Simulation summary

We ran OFR2 on the (10-10) surface of Na2ThF6 [P321] (20.7 Å film) and found that its electron affinity χ is 1.10 eV.
When ordered Ga₀.₂Al₀.₈N(1 0 0) surface [I4̄] (d_slab = 3.5 Å) is calculated with TASK, the electron affinity χ is 3.67 eV.
We ran LDA on a sheet of BiSbSeTe2 [Cm] (2 layers) (remark: doubtful) and found that its electron affinity χ is 5.37 eV.
When a 2D sheet of SiTe [Cmc2₁] (3L) is calculated with LDA, the electron affinity χ is 4.29 eV.
When the (11-20) surface of Cd4SnS3Te2 [R3m] (4.1 Å film) is calculated with BEEF-vdW, the electron affinity χ is 3.66 eV.
We ran rVV10 on a 2D sheet of Y₂GeCl₂ [R3̄m] (2L) and found that its electron affinity χ is 4.31 eV.
When cubic BAs(1 1 0) surface [F4̄3m] (d_slab = 6.8 Å) is calculated with HSE06@PBE, the electron affinity χ is 4.39 eV.
When the (10-10) surface of Cs2SnCl6 [P-3m1] (12.5 Å film) is calculated with LDA, the electron affinity χ is 3.67 eV.
We ran HSE06 on AlB₂P₂As(1 0 0) surface [C2] (d_slab = 10.3 Å) and found that its electron affinity χ is 4.06 eV.
When MgAgP(1 1 0) surface [F4̄3m] (d_slab = 8.6 Å) is calculated with GGA-PBEsol, the electron affinity χ is 3.99 eV.
When MgPb₃S₂Se₂(101̄0) surface [R3̄m] (d_slab = 4.7 Å) is calculated with LDA, the electron affinity χ is 3.58 eV.
When HfV₂O₆(1 1 0) surface [C2/m] (d_slab = 9.7 Å) is calculated with AM05, the electron affinity χ is 4.08 eV.